{"formula": "N vacancy with added H and F near the interface of Al2O3 on GaN(0001)", "case": "1.5 Å deep in GaN, interface 1, Ga-face (0001) GaN/Al2O3", "xc": "HISS", "remark": "one site in one model; the defect moves or rebonds away from this site; includes a wider rearrangement of the stack; its depth differs with its charge; not checked against measurements", "binding energy (positive if bound) relative to free H and F atoms, charge +2 before and after [eV]": 6.31, "binding energy (positive if bound) relative to a free H atom and a free F atom (Fermi level at mid-gap of GaN) [eV]": 6.40}